First-principles data

[Stillinger-Weber (force field)] zinc blende ZnS, +3% uniaxial strain along [110], other dimensions held: elastic strain energy = 5.688 meV atom⁻¹, σ (uniaxial, tension positive) = 3.167 GPa
[PET-OMat-S (machine-learned potential)] Na2HgSe2 (space group I4/mmm), -1.6% biaxial strain in the (001) plane: elastic strain energy = 2.339 meV atom⁻¹, direction-averaged in-plane stress σip (positive for tension) = -0.801 GPa
[r²SCAN+D3(BJ)-ATM] CdMgS2 (space group Pmn21, no. 31), -1.2% uniaxial strain along [001]: elastic strain energy = 0.292 meV atom⁻¹, σ (uniaxial, tension positive) = -0.321 GPa
[BLYP] Cu2ZnSiS2Se2 (space group Fmm2, no. 42), -2% biaxial strain in the (001) plane: elastic strain energy = 4.732 meV atom⁻¹, direction-averaged in-plane stress σip (positive for tension) = -1.752 GPa
[r²SCAN+rVV10] VFe4AlSi2 (space group R-3m), -1.5% biaxial strain in the (10-10) plane: elastic strain energy = 8.736 meV atom⁻¹, direction-averaged in-plane stress σip (positive for tension) = -9.051 GPa
[DFT-PBEsol] Ir2SnPb3 (space group Pn-3m, no. 224), +4.5% shear strain between [001] and [110] (remark: doubtful): elastic strain energy = 2.044 meV atom⁻¹
[mBEEF] Al3P2As (space group Imm2, no. 44), +1% biaxial strain in the (100) plane: elastic strain energy = 2.355 meV atom⁻¹, direction-averaged in-plane stress σip (positive for tension) = 1.812 GPa
[PET-OMat-S (machine-learned potential)] GaAl5N6 (space group P3m1, no. 156), -3% uniaxial strain along [0001]: elastic strain energy = 12.25 meV atom⁻¹, σ (uniaxial, tension positive) = -12.00 GPa
[SCAN] MgZn3S4 (space group P-43m, no. 215), -1.5% biaxial strain in the (001) plane: elastic strain energy = 3.503 meV atom⁻¹, direction-averaged in-plane stress σip (positive for tension) = -1.697 GPa
[rVV10] W2Se3Te (space group P3m1, no. 156), +3% biaxial strain in the (0001) plane, other dimensions held: elastic strain energy = 23.16 meV atom⁻¹, direction-averaged in-plane stress σip (positive for tension) = 5.146 GPa
[PET-OMat-S (machine-learned potential)] LaCoH6 (space group R-3m), -0.5% biaxial strain in the (0001) plane: elastic strain energy = 0.218 meV atom⁻¹, direction-averaged in-plane stress σip (positive for tension) = -0.834 GPa
[EAM (force field)] Pt3Au2 (space group P-3m1, no. 164), +3% biaxial strain in the (11-20) plane, other dimensions held: elastic strain energy = 36.22 meV atom⁻¹, direction-averaged in-plane stress σip (positive for tension) = 10.45 GPa
[DFT-r2SCAN] SnSi7 (space group P-4m2), -1.2% biaxial strain in the (001) plane: elastic strain energy = 3.264 meV atom⁻¹, direction-averaged in-plane stress σip (positive for tension) = -2.038 GPa
[DFT-PBEsol] MgHg3S2Te2 (space group R3m, no. 160), -1% biaxial strain in the (0001) plane: elastic strain energy = 1.431 meV atom⁻¹, direction-averaged in-plane stress σip (positive for tension) = -0.783 GPa
[PET-OMAD-S (machine-learned potential)] BaSrHf2O6 (space group R3, no. 146), +2.25% shear strain between [0001] and [11-20]: elastic strain energy = 1.177 meV atom⁻¹, shear stress = 1.075 GPa
[SevenNet-0 (machine-learned potential)] RhCu2Ga (space group P4/mmm), +2% uniaxial strain along [110]: elastic strain energy = 2.041 meV atom⁻¹, σ (uniaxial, tension positive) = 2.410 GPa
[SevenNet-l3i5 (machine-learned potential)] SrNiAuCd (space group R3m, no. 160), +4.5% biaxial strain in the (11-20) plane: elastic strain energy = 19.49 meV atom⁻¹, direction-averaged in-plane stress σip (positive for tension) = 2.725 GPa
[MS0] In3Al2P2As3 (space group Imm2), +3% shear strain between [100] and [001]: elastic strain energy = 3.192 meV atom⁻¹, shear stress = 1.457 GPa
[DFT-r2SCAN] Zr2Te3SeCl4 (space group Cm, no. 8), +3% shear strain between [100] and [010]: elastic strain energy = 2.073 meV atom⁻¹, shear stress = 0.737 GPa
[PET-OMAD-S (machine-learned potential)] InAl3N2As2 (space group P3m1), -0.5% biaxial strain in the (11-20) plane: elastic strain energy = 0.393 meV atom⁻¹, direction-averaged in-plane stress σip (positive for tension) = -0.729 GPa
[PET-MAD-S 1.6+D3(BJ) (machine-learned potential)] β-cristobalite SiO2 (space group I-42d, no. 122), +1.5% biaxial strain in the (100) plane: elastic strain energy = 2.693 meV atom⁻¹, direction-averaged in-plane stress σip (positive for tension) = 1.818 GPa
[rigid-ion Morse (force field)] alpha-PbO2-type GeO2 (space group Pbcn, no. 60), -1.5% biaxial strain in the (001) plane: elastic strain energy = 6.421 meV atom⁻¹, direction-averaged in-plane stress σip (positive for tension) = -7.608 GPa
[DFT (LDA)] Cd4HgS4Te (space group Imm2, no. 44), -1% biaxial strain in the (001) plane: elastic strain energy = 0.816 meV atom⁻¹, direction-averaged in-plane stress σip (positive for tension) = -0.502 GPa
[r²SCAN+D4] GaAlAsSb (space group P3m1, no. 156), -3.6% biaxial strain in the (0001) plane, other dimensions held: elastic strain energy = 37.18 meV atom⁻¹, direction-averaged in-plane stress σip (positive for tension) = -7.024 GPa
[DFT-PBEsol] Cs2YbCl4 (space group I4/mmm, no. 139), +0.75% biaxial strain in the (001) plane: elastic strain energy = 0.508 meV atom⁻¹, direction-averaged in-plane stress σip (positive for tension) = 0.388 GPa
[rSCAN] Al2SiTe (space group I-42d), +0.75% shear strain between [001] and [100]: elastic strain energy = 0.195 meV atom⁻¹, shear stress = 0.314 GPa
[DFT-PBEsol] zinc blende ZnSe, +2% biaxial strain in the (110) plane, other dimensions held: elastic strain energy = 7.663 meV atom⁻¹, direction-averaged in-plane stress σip (positive for tension) = 2.801 GPa
[Stillinger-Weber (force field)] Cd3Zn2STe4 (space group Cm, no. 8), -2.4% biaxial strain in the (010) plane: elastic strain energy = 10.04 meV atom⁻¹, direction-averaged in-plane stress σip (positive for tension) = -2.323 GPa
[AM05] L12 Pd3Sn (space group Pm-3m), +3.6% biaxial strain in the (001) plane: elastic strain energy = 23.06 meV atom⁻¹, direction-averaged in-plane stress σip (positive for tension) = 6.411 GPa
[r²SCAN+D4] CsRb5Au2Br4 (space group C2/m), -1% biaxial strain in the (001) plane: elastic strain energy = 0.397 meV atom⁻¹, direction-averaged in-plane stress σip (positive for tension) = -0.151 GPa
[DFT-r2SCAN] CdZn2Te3 (space group Cc, no. 9), -0.75% biaxial strain in the (001) plane: elastic strain energy = 1.010 meV atom⁻¹, direction-averaged in-plane stress σip (positive for tension) = -0.715 GPa
[DFT-PBEsol] Ag2CdGeS4 (space group I-42m, no. 121), -2% uniaxial strain along [100]: elastic strain energy = 0.818 meV atom⁻¹, σ (uniaxial, tension positive) = -0.573 GPa